{"formula": "CoIrTe4", "sg": "P2/m, No. 10", "xc": "r2SCAN+rVV10", "imaginary part of the dielectric constant due to interband transitions at 0.5 eV": 37, "imaginary part of the dielectric constant due to interband transitions at 0.75 eV": 25, "imaginary part of the dielectric constant due to interband transitions at 1 eV": 24, "imaginary part of the dielectric constant due to interband transitions at 1.25 eV": 20, "imaginary part of the dielectric constant due to interband transitions at 1.5 eV": 18, "imaginary part of the dielectric constant due to interband transitions at 2 eV": 18}
{"formula": "Ca3Rh2Zn3", "sg": "Cmcm, No. 63", "xc": "DFT (r2SCAN)", "imaginary part of the dielectric constant due to interband transitions at 3 eV": 8.4, "imaginary part of the dielectric constant due to interband transitions at 5 eV": 3.2}